CdNa4OF4(111) (space group P4/mmm) by r²SCAN -> surface energy γ 0.5 J m⁻²
Pt-Fe-Al compound Pt2FeAl (space group I4/mmm) by r²SCAN -> maximum local magnetic moment 3.18 μB, saturation magnetic polarisation Js 0.71 T, modulus of the electron spin polarization P(EF) 37 %, energy of the lowest non-ferromagnetic order relative to the ferromagnetic state 43 meV per magnetic atom
Be5BO5N (space group P3m1) by r²SCAN -> elastic shear modulus 192 GPa, Young's modulus 458 GPa
AlF (aluminum fluoride) (space group P4/nmm) by r²SCAN -> density ρ 3.20 g/cm³, decomposition energy ΔEd (compound minus competing phases) 810 meV per atom, cohesive energy per atom 4.01 eV atom⁻¹, DOS at the Fermi level 0.16 per eV per atom
ZrAlFe3MgO9 (space group P3c1) by r²SCAN -> net magnetization 0.0 Bohr magnetons per atom
CrTiF8 (chromium titanium fluoride) (space group Cmm2) by r2SCAN+U+rVV10 -> enthalpy of formation -3.1 eV atom⁻¹
Ru2CuSn (space group Ama2) by r²SCAN -> net magnetization 0.0 Bohr magnetons per atom
Ti3MoN5 (titanium molybdenum nitride) (space group P2_1/m) by r²SCAN -> enthalpy of formation -1.5 eV atom⁻¹
Hf-Nb-Mn-Al compound HfNbMn4Al2 (space group P4/mmm), (001)-oriented surface by r²SCAN -> surface energy γ 1.7 J m⁻²
Nb-Pd-Sn compound Nb2PdSn2 (space group Pmna) by r²SCAN -> density ρ 8.92 g/cm³, decomposition energy ΔEd (compound minus competing phases) 62 meV per atom, cohesive energy per atom 4.96 eV atom⁻¹, DOS at the Fermi level 0.62 per eV per atom
CuAlCrO4 (copper aluminum chromium oxide) (space group C2/c) by r2SCAN+U -> bulk modulus K 195 GPa
Mg3MoN4 (magnesium molybdenum nitride) (space group P-6m2) by a fit to the RPA's screening (on r2SCAN's bands) -> inverse range of the dielectric screening 1.42 Å⁻¹
ZnRh2SnO6 (zinc rhodium tin oxide) (space group Cm) by r2SCAN+rVV10 -> enthalpy of formation -1.4 eV atom⁻¹
Li2Ti2VN5 (lithium titanium vanadium nitride) (space group Cc) by r²SCAN -> mean atomic volume 11 Å³ per atom
Ti2Au5As2 (titanium gold arsenide) (space group Cm) by r2SCAN+rVV10 -> net magnetization 0.0 Bohr magnetons per atom
Fe7Ga4Al4 (space group P-43m), double counting: fixed, bands: pbesol, kelvin: 600 by PBEsol+DMFT at 600 K with a fixed double counting -> DMFT magnetic-ion character of the band-edge states (lesser of the two edge values, 0 if there is no gap or a broad band defines it) 0.00 %